{"compound": "YMgZn17", "space_group": "R3m", "method": "r2SCAN meta-GGA", "field gradient Vzz (Y) [×10²¹ V/m²]": 1.16, "field gradient's asymmetry (Y)": 0.00, "field gradient Vzz (Mg) [×10²¹ V/m²]": 0.66, "field gradient's asymmetry (Mg)": 0.00, "quadrupole coupling size (Mg) [MHz]": 3.17, "highest NQR line (Mg) [MHz]": 0.950}
{"compound": "TlSc2IO8", "space_group": "Cmmm", "method": "r2SCAN meta-GGA", "field gradient Vzz (Tl) [×10²¹ V/m²]": -46.4, "field gradient's asymmetry (Tl)": 0.86, "field gradient Vzz (Sc) [×10²¹ V/m²]": -2.62, "field gradient's asymmetry (Sc)": 0.38, "quadrupole coupling size (Sc) [MHz]": 14.0, "highest NQR line (Sc) [MHz]": 2.95}